Calculated properties

Ni4Al3Ge (space group R-3m) | r2SCAN | total magnetic moment per atom: 0.0 μ_B/atom
BaPdGe2 (space group Pmmn) | r2SCAN+rVV10 | total magnetic moment per atom: 0.0 μ_B/atom
La3ZnO (space group Imma) | r2SCAN | total magnetic moment per atom: 0.0 μ_B/atom
Sr4SbAsO (space group P4/nmm) | r2SCAN | total magnetic moment per atom: 0.0 μ_B/atom
CaPr2Sn2 (space group P4/mbm) | r2SCAN (remark: 4f moments left out) | total magnetic moment per atom: 0.0 μ_B/atom
CeCr(BO3)2 (space group R-3) | r2SCAN+U | total magnetic moment per atom: 0.4 μ_B/atom
DyCu3S3 (space group R-3) | r2SCAN (remark: 4f moments left out) | total magnetic moment per atom: 0.0 μ_B/atom
Na2MgTl (space group F-43m) | r2SCAN | total magnetic moment per atom: 0.0 μ_B/atom
Sb2AsS2 (space group C2/m) | r2SCAN+D4 | total magnetic moment per atom: 0.0 μ_B/atom
strontium selenite (space group Pnma) | HSE06+D3 | total magnetic moment per atom: 0.0 μ_B/atom
Ti8CN3 (space group Cmmm) | r2SCAN | total magnetic moment per atom: 0.0 μ_B/atom
TaMo2B2 (space group P4/mbm) | r2SCAN | total magnetic moment per atom: 0.0 μ_B/atom
NdPd4As2 (space group P42/mnm) | r2SCAN (remark: 4f moments left out) | total magnetic moment per atom: 0.0 μ_B/atom
Bi2MgSnO6 (space group R3) | r2SCANh | total magnetic moment per atom: 0.0 μ_B/atom
CaCu5-type LaCu5 (space group P6/mmm) | r2SCAN | total magnetic moment per atom: 0.0 μ_B/atom
BaSrZn (space group P4/nmm) | r2SCAN+rVV10 | total magnetic moment per atom: 0.0 μ_B/atom
3R-Nb2CS2 | optB86b-vdW | total magnetic moment per atom: 0.0 μ_B/atom
KHoO2 (space group R-3m) | r2SCANh (remark: 4f moments left out) | total magnetic moment per atom: 0.0 μ_B/atom
Ca5Ga2As6 (space group Pbam) | r2SCAN+rVV10 | total magnetic moment per atom: 0.0 μ_B/atom
Ca2BN (space group P21/c) | r2SCAN | total magnetic moment per atom: 0.0 μ_B/atom
Th2Cu2Sn (space group P4/mbm) | r2SCAN+rVV10 | total magnetic moment per atom: 0.0 μ_B/atom
Sc2AlSi2 (space group P4/mbm) | r2SCAN | total magnetic moment per atom: 0.0 μ_B/atom
Na4Sc3InSi8O24 (space group P2) | r2SCAN | total magnetic moment per atom: 0.0 μ_B/atom
Er7Ni2Te2 (space group Imm2) | r2SCAN+rVV10 (remark: 4f moments left out) | total magnetic moment per atom: 0.0 μ_B/atom
Li2PbF6 (space group P-31m) | PBE0 | total magnetic moment per atom: 0.0 μ_B/atom
Mn2InCr3Se8 (space group R-3m) | PBEsol | total magnetic moment per atom: 0.0 μ_B/atom
Hf3Ag4 (space group I4/mmm) | r2SCAN (remark: the magnetic order is undecided) | total magnetic moment per atom: 0.0 μ_B/atom
Mg3Ga2S6 (space group R3) | HSE06 | total magnetic moment per atom: 0.0 μ_B/atom
Cs2TiGe3O9 (space group P63/m) | r2SCAN+rVV10 | total magnetic moment per atom: 0.0 μ_B/atom
Rb2Tl12Te7 (space group P-6) | HSE06 | total magnetic moment per atom: 0.0 μ_B/atom
Sc5SbSe5 (space group C2/m) | r2SCAN | total magnetic moment per atom: 0.0 μ_B/atom
ScRu3Al2 (space group P-3m1) | r2SCAN | total magnetic moment per atom: 0.0 μ_B/atom